Calculated properties

PET-OMat-S (machine-learned potential) predicts that Mg4NiTl in I422 (remark: without LO-TO splitting) has a maximum zone-center phonon frequency (no LO-TO splitting) of 259 cm⁻¹.
DFT-PBEsol predicts that Fr2CsRbPt2H4 in Amm2 has an E_form of -0.26 eV/atom.
BEEF-vdW predicts that AuZn5 in P-62m has a lowest ω_opt(Γ) (< 0 if imaginary) of 62.60 cm⁻¹.
DFT-PBEsol predicts that MgTi2W in P4/mmm has a compression modulus of 99 GPa.
SevenNet-l3i5 (machine-learned potential) predicts that InBiO4 in Cmmm (-1.5% biaxial strain in the (001) plane) has a lowest ω_opt(Γ) (< 0 if imaginary) of 60.93 cm⁻¹.
DFT (LDA) predicts that Ge5SnS5Te in P3m1 (biaxially strained by -2.4% in the (0001) plane) has a V/N of 21.3 Å³/atom.
LMBJ gives CsTlIn2Cl4 in P2/m (remark: doubtful) a directionally averaged hole effective mass (harmonic mean) of 2.048 m_e.
DFT-PBEsol predicts that BaAu3B2 in P6/mmm has a V/N of 16.3 Å³/atom.
optPBE-vdW gives V5Os in Cmmm a density of states N(E) averaged over approximately EF ± 0.2 eV of 1.031 states/eV per atom.
PET-OMat-S (machine-learned potential) gives Ce2N2Se in P-3m1 (biaxially strained by -3% in the (0001) plane) (remark: without LO-TO splitting) a maximum zone-center phonon frequency (no LO-TO splitting) of 434 cm⁻¹.
DFT-PBEsol gives TiPt4Al in Cmmm (biaxially strained by +3% in the (001) plane) a lowest ω_opt(Γ) (< 0 if imaginary) of 49.85 cm⁻¹.
GFN1-xTB (tight binding) gives In5P4As in I-4m2 a compression modulus of 65 GPa.
DFT-HSE06 predicts that Ba2AuIn3 in Cm (+3% biaxial strain parallel to (001), zero out-of-plane strain) has a density of states N(E) averaged over approximately EF ± 0.2 eV of 0.535 states/eV per atom, a strain energy per atom of 14.58 meV atom⁻¹ and an average of the two in-plane principal stresses (tension taken as positive) of 2.308 GPa.
PBEsol+D3(BJ)-ATM predicts that BeCdO2 in I-42d has a V/N of 10.1 Å³/atom.
DFT-HSE06 predicts that WMoRh2 in Pmmm has a V/N of 14.3 Å³/atom.
DFT-PBEsol predicts that Rb2Li2SeTe in P4mm has a shear modulus (VRH average) of 12.73 GPa, a Hill-averaged Young's modulus of 31.87 GPa, a c11 of 41.87 GPa, a c12 of 9.50 GPa and a c13 of 14.29 GPa.
PBEsol+DMFT gives TiIrCoAl in F-43m a theoretical bandgap energy of 0.00 eV.
mBEEF predicts that HfTiNbZn in P4mm has an E_form of -0.10 eV/atom.
DFT-PBEsol predicts that CaBiO3 in R3 (at 10 GPa) (remark: without LO-TO splitting) has a maximum zone-center phonon frequency (no LO-TO splitting) of 634 cm⁻¹.
DFT-HSE06 predicts that Hg2STe in P-4m2 has a theoretical bandgap energy of 0.00 eV.
rMS-RPBEl gives KGaPH in P3m1 an E_form of -0.36 eV/atom.
WC predicts that Mg3Zn3S2Se2Te2 in C2 (remark: doubtful) has a directionally averaged hole effective mass (harmonic mean) of 0.372 m_e.
DFT-HSE06 predicts that Ni2RhAl in P4/mmm (with the lattice vectors of Pt2RhAl) has a magnetic moment per atom of 0.46 μ_B/atom.
DFT-HSE06 predicts that Ba2ZnCdSn2 in C2/m has an E_form of -0.61 eV/atom.